When Mn3CoPtNi in P4mm is calculated with WC, the electronic DOS in a window of about ±0.2 eV centered on the Fermi energy is 0.645 states/eV per atom, the spin polarization P close to the Fermi level is 21.14 % and the largest single-site spin moment (m_max) is 3.573 Bohr magnetons. When HgYCsSe3 in No. 63 (-0.75% strain applied along the [010] axis) is calculated with DFT-r2SCAN, the orientationally averaged effective hole mass (harmonic average) is 0.493 m0, the total energy per atom referenced to zero strain is 0.200 meV atom⁻¹ and the σ (uniaxial, tension positive) is -0.221 GPa.